Formula & Space group & Method & Remark & Highest phonon wavenumber at q = 0 (without LO–TO splitting) [1/cm] \\
\hline
AlInS$_{2}$ & Cm & PET-OMAD-S (machine-learned potential) & without LO-TO splitting & 496 \\
PbZrBa$_{2}$O$_{6}$ & P4/mmm & DFT-PBEsol & without LO-TO splitting & 694 \\
Zr$_{7}$Y & Immm & MACE-MPA-0 (machine-learned potential) & without LO-TO splitting & 130 \\
Ga$_{5}$CoLa$_{3}$ & P-62m & PET-OMat-S (machine-learned potential) & without LO-TO splitting & 162 \\